Within HSE06 (relaxed in HSE06), missing oxygen atom in amorphous In-Ga-Zn oxide with In, Ga and Zn in the atomic ratio 1:3:2 (168-atom sample no. 4, Fermi level at the conduction band minimum, against ½O2) (remark: a learned potential made the glass; not checked against measurements; corrected for the glass's own relaxation) is found to have a lowest formation energy plus long-range migration barrier (charge +2) of 4.17 eV.
MnP-type NiSi [No. 62] (r2SCAN structure, axes b < a < c) was studied in PBEsol + Boltzmann transport with a constant mean free path (remark: the same calculation in r2SCAN missed its lab check), where its apparent carrier density from the size of the mean Hall coefficient at 295 K equals 7.09 ×10²² cm⁻³ and its Hall mobility at 295 K per nm of mean free path equals 0.710 cm²/(V s).